Within HSE06 on r2SCAN geometries, an extra Ru atom in amorphous Ta3N5 (charge +2, Fermi level at mid-gap, mean over cells' lowest sites) (remark: not checked against measurements; a learned potential made the glass; the glass settled further in some cells) is found to have a solution energy (against a free Ru atom) of -6.45 eV.
gaseous Mg(vinyl)Cl⁻ (doublet, anion of: chloro(vinyl)magnesium) was studied in ωB97X-D3(BJ), where its Hirshfeld charge on the Mg atom equals 0.04 e, its Hirshfeld charge on the vinyl ligand equals -0.52 e, its Hirshfeld charge on the Cl atom equals -0.51 e, its Hirshfeld spin population on the Mg atom equals 0.83, its Hirshfeld spin population on the vinyl ligand equals 0.12 and its Hirshfeld spin population on the Cl atom equals 0.05.
The reaction Si-H + H2O → Si-OH + H2 of one molecule with one Si-H bond in a-Si:H with 10 at.% H (H₁₂Si₁₀₈ model) (at the bond with the lowest transition state found) was studied in r2SCAN+rVV10 (remark: barely checked against measurements; a learned potential made the glass; probably about 0.2 eV too low, to judge by coupled cluster on molecules), where its activation barrier (from the molecule's lowest state beside the bond) equals 1.61 eV.
tetragonal (P42/nmc) HfO2 with Si on 6.25% of the cation sites and uncompensated vacancies on 1.56% of the O sites (stress-free, one quasi-random Hf30Si2O63 cell) was studied in DFT-HSE06 (remark: not checked against measurements; the tetragonal cell is distorted, and is tetragonal only on average), where its theoretical band gap (counting any defect levels) equals 2.5 eV.
Interstitial copper in quartz (SiO₂) in P3₂21 (charge 0, spin 1/2, about C2 symmetry, nucleus: Cu with 2 O at 2.15 to 2.16 Å and 1 Si at 2.33 Å, part of the defect and with the most spin) was studied in r2SCAN on HSE06 geometries (remark: transition-metal guests' couplings missed their lab check; this charge is never the stable one; the orbital term is left out, and may be large), where its axial ⁶³Cu hyperfine coupling b (A∥ = a + 2b) equals 23.0 MHz.
the gas-phase reaction IrCp(CO)(NCMe) → IrCp(CO) + MeCN (NCMe: acetonitrile) was studied in CCSD(T)//PBE0-D3(BJ) (remark: not checked against measurements; a ground state's spin is unsure), where its bond dissociation enthalpy at 298 K equals 161.1 kJ/mol.
dissociative electron ionisation of an isolated HCOOH molecule giving neutral HOCO, H⁺ and 2 outgoing electrons (parent molecule: formic acid) was studied in PBE0-D3(BJ)//ωB97X-D3(BJ), where its thermochemical threshold energy at 0 K equals 17.74 eV.
The band of the Si-Si stretch of Si bonded to C, two O and Si (mixed with the motion of the slab's own bonds; one mode per cell) at the reacting site after the step Si-H* + Si(nPr)(OMe)3 → Si-Si(nPr)(OMe)2* + MeOH on Si(100)-(2×1) with the dangling bond of each dimer atom saturated by H (1.2 nm² cell) was studied in DFT-PBEsol (remark: the product may have lower forms), where its mean length of the stretching bonds equals 2.364 Å.
the dissociation of adsorbed NO into adsorbed N and O on Mo(111) was studied in rev-vdW-DF2 (remark: not checked against measurements), where its reaction energy (each species adsorbed separately) equals -2.73 eV.
Within r2SCAN+rVV10, Ruddlesden-Popper Sr₃Ti₂O₇ with 1 La_Sr + 1 Na_Sr in a supercell of 2 formula units (lowest arrangement found, stress-free, space group P1, the ideal Ruddlesden-Popper cell's axes a ≤ b) (remark: this method missed its lab check; the cell is polar, so this may be a frozen ferroelectric's response) is found to have a soft-mode frequency along a of 47 cm-1, a soft-mode frequency along b of 55 cm-1, a soft-mode frequency along c of 182 cm-1, a soft-mode share of the ionic permittivity along a of 0.10, a soft-mode share of the ionic permittivity along b of 0.27 and a soft-mode share of the ionic permittivity along c of 0.10.
the aqueous cleavage of the Si-Br bond of Si(SiH3)3-Br (a cluster model of silicon after a halogen's etch) by water (helped by NH4⁺) (3 further explicit waters, etchant at 1 mol/L, associative path) was studied in B3LYP-D4/C-PCM (remark: this method missed its lab check), where its Gibbs energy rise at 25 °C (between the two points that set ωB97M-V's barrier) equals 45.3 kJ/mol.
polar orthorhombic (Pca21) HfO2 with Al on 6.25% of the cation sites, Ti on 3.12% of the cation sites and compensating vacancies on 1.56% of the O sites (stress-free, one quasi-random Hf29Al2TiO63 cell, uniform polarization reversal with oxygen crossing the cation planes, through Pbcm) was studied in r2SCAN+rVV10, where its mean travel of the anions relative to the cations equals 0.761 Å and its effective charge of an anion over its travel equals -2.03 e.
An N atom (bonded to 2 C and Hf; one of 2 alike) of intact adsorbed Hf(NEtMe)4 on bare, unpassivated (-111) surface of the monoclinic polymorph of ZrO₂ (coverage 0.75 per nm²) was studied in r2SCAN ΔSCF on r2SCAN+rVV10 geometries (remark: its lab check passed, but had no case like this), where its core-level N 1s binding energy (from the vacuum level of the adsorbate-free surface, calibrated to one measured line) equals 402.10 eV.
Within RPBE + transition-state theory with r2SCAN vibrations, the Al vacancy on Al/Ta-terminated D022 Al3Ta(112) (ideal cut) (remark: the same calculation in r2SCAN missed its lab check on pure metals' adatoms; its lowest form is Ta vacancy plus Ta on Al's site) is found to have a log10 of the defect's own diffusion coefficient in cm²/s at 300 °C (along [11-1]) of -18.3, a log10 of the surface mass-transport diffusivity δD in cm³/s at 100 °C (along [11-1], stoichiometric crystal) of -48.9, a log10 of the surface mass-transport diffusivity δD in cm³/s at 300 °C (along [11-1], stoichiometric crystal) of -34.9 and a log10 of the surface mass-transport diffusivity δD in cm³/s at 400 °C (along [11-1], stoichiometric crystal) of -31.0.
adsorbed BCl₃ on 4H-SiC(0001):OH with every surface Si site bearing one OH (coverage 1.02 per nm², intact) was studied in RPBE-D3//r2SCAN+rVV10 (remark: not checked against measurements; an idealized termination), where its adsorption energy (negative if bound) equals -0.32 eV.
Within ωB97M-V//ωB97X-D3(BJ), the gas-phase dissociation SnHMe2⁻ → SnHMe + CH3⁻ (remark: not checked against measurements) is found to have a dissociation energy at 0 K of 3.27 eV.
Within DD-RSH-CAM, interstitial nitrogen in ordered Hf₀.₅Zr₀.₅O₂ in P-1 (an ordered alloy) (remark: a lower state may be missing; this method missed its lab check) is found to have a transition level above valence band (+3/+2) of 1.67 eV, a transition level below conduction band (+3/+2) of 4.85 eV, a transition level above valence band (+2/+1) of 2.88 eV, a transition level below conduction band (+2/+1) of 3.64 eV, a transition level above valence band (+1/-1) of 3.27 eV and a transition level below conduction band (+1/-1) of 3.24 eV.
A vacancy on the magnesium sublattice in rock-salt MgO (charge +1, spin 3/2, about C2v symmetry, nucleus: O with 6 Mg at 2.07 to 2.15 Å, 2.95 Å from the atom with the most spin, mean of 4 alike) was studied in DFT-HSE06 (remark: HSE06, which gave the structure, may spread the hole too far), where its principal ¹⁷O hyperfine value (smallest in size) equals 1.06 MHz, its principal ¹⁷O hyperfine value (middle in size) equals 1.08 MHz, its principal ¹⁷O hyperfine value (largest in size) equals -3.79 MHz and its core-polarization part of the isotropic ¹⁷O hyperfine coupling equals 1.28 MHz.
Within transition-state theory on r2SCAN+rVV10, the reaction N-H* + SiH3(NMe2) → N-SiH3* + HNMe2 (first ligand exchange) on β-Si3N4(0001) with 6.0 NH2 and 6.0 NH per nm² (1.50 nm² cell) (remark: this method missed its lab check on barriers) is found to have a log10 of the rate of crossing the barrier in s⁻¹ (from the gas at 1 Torr, per free site, 100 °C) of -9.4, a log10 of the rate of crossing the barrier in s⁻¹ (from the gas at 1 Torr, per free site, 200 °C) of -7.4, a log10 of the rate of crossing the barrier in s⁻¹ (from the gas at 1 Torr, per free site, 300 °C) of -6.0, a log10 of the rate of crossing the barrier in s⁻¹ (from the gas at 1 Torr, per free site, 400 °C) of -5.1, a log10 of the rate constant of crossing the barrier in s⁻¹ (from the adsorbed state, 100 °C) of -2.3 and a log10 of the rate constant of crossing the barrier in s⁻¹ (from the adsorbed state, 200 °C) of 0.7.
Within optB88-vdW//r2SCAN+rVV10, the reaction HfCp2Me2 → Hf(C5H5)2Me* + Me* (HfCp2Me2 = bis(cyclopentadienyl)dimethylhafnium) on bare Pt(111) (1.07 nm² cell) (remark: not checked against measurements; its electronic state is in doubt) is found to have a reaction energy (from the separated reactants to the adsorbed products) of -2.69 eV.
CH₃CH₂CH₃(ads) → CH₃CH₂CH₂(ads) + H(ads) on NiSi(010) (Ni/Si termination, b < a < c) was studied in r2SCAN+rVV10//rev-vdW-DF2 (remark: the same calculation in rev-vdW-DF2 missed its lab check), where its activation barrier from the adsorbed reactant equals 1.29 eV and its energy of the transition state relative to the gas-phase reactant equals 0.93 eV.
Within DFT-r2SCAN, an O atom (neighbours In at 2.13 Å (which has 6 O), In at 2.18 Å (3 O), In at 2.22 Å (5 O), In at 2.32 Å (5 O); 2.04 Å from the defect) at an O vacancy holding one H (charge -1; as H on metal; the missing O was bonded to 3 In and 1 Zn; nearest metals In at 1.8 Å, In at 2.0 Å, Zn at 2.1 Å, In at 3.2 Å and In at 3.4 Å) in amorphous InZnO_x (In/Zn = 2/1) (remark: such values missed their lab check; a learned potential made the glass; it may ionize in a larger cell; metals trap two of the electrons, and in HSE06 such forms are almost never as stable as charge +1; includes a lasting rearrangement of the glass) is found to have a quadrupole coupling C_Q of ¹⁷O of -3.11 MHz and a field-gradient asymmetry η of 0.35.
Within harmonic transition-state theory on rev-vdW-DF2, the surface reaction BC(ads) → B(ads) + C(ads) on Rh(211) (remark: this method missed its lab check on barriers) is found to have a log10 of the forward rate constant in s⁻¹ (200 °C) of 7.6, a log10 of the forward rate constant in s⁻¹ (300 °C) of 8.6, a log10 of the forward rate constant in s⁻¹ (400 °C) of 9.2 and a log10 of the backward rate constant in s⁻¹ (300 °C, per site at unit coverages) of 1.7.
Zn on Si's site in Si2N2O in Cmc21 (net spin 1 μB at charge -1 and 0 μB at charge -2) was studied in r2SCAN + one-dimensional multiphonon theory with HSE06 coupling (remark: from an extrapolated curve; other routes probably dominate; such values missed their lab check badly, and real capture can be far faster), where its direct multiphonon capture cross-section at 300 K (hole capture at charge -2) equals 2.3e-15 cm².